r2SCAN predicts that crystalline NbWC2 on amorphous HfSiO4 (remark: a learned potential made the glass; this method failed its lab check) has an effective work function of 4.425 eV.
r2SCAN gives crystalline Ru3Zr on amorphous ZrO2 with 7 O/nm² between them (remark: a learned potential made the glass; this method failed its lab check) an effective work function of 4.296 eV.
r2SCAN predicts that a crystalline Lu₃Mg electrode on a-HfSiO₄ (remark: a learned potential made the glass; this method failed its lab check) has an effective work function of 3.600 eV.
r2SCAN predicts that a crystalline TiAlC₂ electrode on a-Al₂O₃, with 7 O/nm² at the interface (remark: a learned potential made the glass; this method failed its lab check) has an effective work function of 4.796 eV.
r2SCAN gives Pd3Cr on amorphous SiO2 (remark: a learned potential made the glass) an effective work function of 4.579 eV, a work function of the parted electrode of 4.690 eV and a unrelaxed work of separation of 0.494 J/m².
r2SCAN gives a MoSi₃ electrode on a-Al₂O₃ (remark: a learned potential made the glass; this method failed a lab check: effective work function on HfO₂) an effective work function of 4.142 eV.
r2SCAN predicts that a crystalline Os₃Pd electrode on a-Al₂O₃, with 2 O/nm² at the interface (remark: a learned potential made the glass; this method failed its lab check) has an effective work function of 5.050 eV.
r2SCAN predicts that a crystalline CrNb electrode on a-ZrO₂ (remark: a learned potential made the glass; this method failed its lab check) has an effective work function of 3.679 eV.
r2SCAN predicts that a crystalline Hf₃NbC₄ electrode on a-HfO₂ (remark: a learned potential made the glass; this method failed its lab check) has an effective work function of 4.120 eV.
r2SCAN gives a crystalline Ir₃Hf electrode on a-Al₂O₃ (remark: a learned potential made the glass; this method failed its lab check) an effective work function of 4.782 eV.
r2SCAN predicts that a largely disordered Sc₃W electrode on a-Al₂O₃, with 4.5 O/nm² at the interface (remark: a learned potential made the glass; this method failed its lab check) has an effective work function of 3.192 eV.
r2SCAN predicts that crystalline Ru3Pt on amorphous Al2O3 with 4.5 O/nm² between them (remark: a learned potential made the glass; this method failed its lab check) has an effective work function of 5.847 eV.
r2SCAN gives crystalline VN on amorphous Al2O3 with 7 O/nm² between them (remark: a learned potential made the glass; this method failed its lab check) an effective work function of 6.184 eV.
r2SCAN gives a crystalline Mo₃AlC₄ electrode on a-ZrO₂, with 7 O/nm² at the interface (remark: a learned potential made the glass; this method failed its lab check) an effective work function of 4.148 eV.
r2SCAN predicts that a FeNi electrode on a-ZrO₂ (remark: a learned potential made the glass; this method failed a lab check: effective work function on HfO₂) has an effective work function of 4.322 eV.
r2SCAN predicts that a Cd₃Si electrode on a-HfO₂ (remark: a learned potential made the glass; this method failed a lab check: effective work function on HfO₂) has an effective work function of 3.867 eV.